Computed values

HISS predicts that H_i defect in amorphous In-Hf oxide, cation ratio In:Hf = 5:1 (155-atom sample no. 3, Fermi level at the conduction band minimum, against ½H2) (remark: a learned potential made the glass; not checked against measurements; includes a lasting rearrangement of the glass) has a minimum formation energy across sites in the -1 charge state (O–H configuration with two electrons trapped nearby) of 0.06 eV.

HISS predicts that oxygen vacancy in amorphous Ga2O3 (180-atom sample no. 4, Fermi level at the conduction band minimum, against ½O2) (remark: a learned potential made the glass; not checked against measurements) has a defect formation energy at the lowest-energy site, q = +2 of 4.36 eV.

HISS predicts that H_i defect in amorphous In-Ge oxide, cation ratio In:Ge = 5:1 (155-atom sample no. 3, Fermi level at the conduction band minimum, against ½H2) (remark: a learned potential made the glass; not checked against measurements) has a defect formation energy at the lowest-energy site, q = +1 of -0.91 eV, a formation energy E_f at the most favorable site for charge -1, with the -1 state restricted to the hydride of 0.55 eV and a minimum formation energy across sites in the -1 charge state (O–H configuration with two electrons trapped nearby) of -0.08 eV.

DD-PBE0 gives H interstitial in amorphous In-Hf-Zn-O (In:Hf:Zn = 3:1:2) (145-atom sample no. 4, Fermi level at the conduction band minimum, against ½H2) (remark: a learned potential made the glass; not checked against measurements; includes a lasting rearrangement of the glass) a minimum formation energy across sites in the -1 charge state (O–H configuration with two electrons trapped nearby) of -0.36 eV.

DD-PBE0 gives H_i defect in amorphous In-Ti oxide, cation ratio In:Ti = 5:1 (mean over samples, Fermi level at the conduction band minimum, against ½H2) (remark: a learned potential made the glass; not checked against measurements; single trapped electrons weren't searched, and may be lower in hybrids) a defect formation energy at the lowest-energy site, q = +1 of -0.82 eV and a formation energy E_f at the most favorable site for charge -1, with the -1 state restricted to the hydride of 0.40 eV.

DD-PBE0 predicts that H interstitial in amorphous In-Al-Zn-O (In:Al:Zn = 3:1:2) (154-atom sample no. 6, Fermi level at the conduction band minimum, against ½H2) (remark: a learned potential made the glass; not checked against measurements) has a defect formation energy at the lowest-energy site, q = +1 of -0.58 eV and a formation energy E_f at the most favorable site for charge -1, with the -1 state restricted to the hydride of 0.30 eV.

HSE06 (relaxed in HSE06) predicts that interstitial H in amorphous In-W-Zn oxide (In:W:Zn = 3:1:2) (155-atom sample no. 2, Fermi level at the conduction band minimum, against ½H2) (remark: a learned potential made the glass; not checked against measurements) has a defect formation energy at the lowest-energy site, q = +1 of -0.42 eV and a formation energy E_f at the most favorable site for charge -1, with the -1 state restricted to the hydride of 0.04 eV.

HSE06 (relaxed in HSE06) predicts that V_O in a-In-Ga-O (In:Ga = 2:1) (180-atom sample no. 7, Fermi level at the conduction band minimum, against ½O2) (remark: a learned potential made the glass; not checked against measurements; corrected for the glass's own relaxation) has a defect formation energy at the lowest-energy site, q = +2 of 1.40 eV.

HSE06 (relaxed in HSE06) gives H interstitial in amorphous In-Ga-Mg-O (In:Ga:Mg = 1:1:1) (mean over samples, Fermi level at the conduction band minimum, against ½H2) (remark: a learned potential made the glass; not checked against measurements) a defect formation energy at the lowest-energy site, q = +1 of -0.73 eV and a formation energy E_f at the most favorable site for charge -1, with the -1 state restricted to the hydride of 0.39 eV.

HSE06 predicts that interstitial H in amorphous In2O3 (in cells of 150 atoms) (150-atom sample no. 5, Fermi level at the conduction band minimum, against ½H2) (remark: a learned potential made the glass; not checked against measurements) has a defect formation energy at the lowest-energy site, q = +1 of -1.56 eV, a formation energy E_f at the most favorable site for charge -1, with the -1 state restricted to the hydride of 1.57 eV and a minimum formation energy across sites in the -1 charge state (O–H configuration with two electrons trapped nearby) of 1.20 eV.

DD-PBE0 gives H_i defect in amorphous Sn-Zn oxide, cation ratio Sn:Zn = 1:2 (154-atom sample no. 4, Fermi level at the conduction band minimum, against ½H2) (remark: a learned potential made the glass; not checked against measurements) a defect formation energy at the lowest-energy site, q = +1 of -0.73 eV and a formation energy E_f at the most favorable site for charge -1, with the -1 state restricted to the hydride of 0.43 eV.

HISS predicts that interstitial H in amorphous In-W oxide (In:W = 14:1) (156-atom sample no. 3, Fermi level at the conduction band minimum, against ½H2) (remark: a learned potential made the glass; not checked against measurements) has a defect formation energy at the lowest-energy site, q = +1 of -1.28 eV, a formation energy E_f at the most favorable site for charge -1, with the -1 state restricted to the hydride of 0.48 eV and a minimum formation energy across sites in the -1 charge state (O–H configuration with two electrons trapped nearby) of 0.25 eV.

DD-PBE0 gives H_i defect in amorphous In-Sn oxide, cation ratio In:Sn = 5:1 (155-atom sample no. 6, Fermi level at the conduction band minimum, against ½H2) (remark: a learned potential made the glass; not checked against measurements) a defect formation energy at the lowest-energy site, q = +1 of -1.47 eV and a formation energy E_f at the most favorable site for charge -1, with the -1 state restricted to the hydride of 1.09 eV.

HISS predicts that V_O in a-In-Ga-O (In:Ga = 1:1) (180-atom sample no. 2, Fermi level at the conduction band minimum, against ½O2) (remark: a learned potential made the glass; not checked against measurements) has a defect formation energy at the lowest-energy site, q = +2 of 2.91 eV.

HSE06 gives H_i defect in amorphous In-Ga oxide, cation ratio In:Ga = 3:1 (180-atom sample no. 4, Fermi level at the conduction band minimum, against ½H2) (remark: a learned potential made the glass; not checked against measurements; corrected for the glass's own relaxation) a defect formation energy at the lowest-energy site, q = +1 of -1.26 eV.

r²SCAN gives H interstitial in amorphous In-Sn-Zn-O (In:Sn:Zn = 4:1:1) (150-atom sample no. 2, Fermi level at the conduction band minimum, against ½H2) (remark: a learned potential made the glass; not checked against measurements) a defect formation energy at the lowest-energy site, q = +1 of -1.66 eV and a formation energy E_f at the most favorable site for charge -1, with the -1 state restricted to the hydride of 1.12 eV.

HSE06 gives H interstitial in amorphous In-Sn-Zn-O (In:Sn:Zn = 1:1:1) (150-atom sample no. 1, Fermi level at the conduction band minimum, against ½H2) (remark: a learned potential made the glass; not checked against measurements; includes a lasting rearrangement of the glass) a minimum formation energy across sites in the -1 charge state (O–H configuration with two electrons trapped nearby) of 0.42 eV.